[DFT (PBEsol)] body-centered cubic V, substitutional Mg dopant, 1 in 32: density of states within about 0.4 eV of the Fermi energy = 1.502 states/eV per atom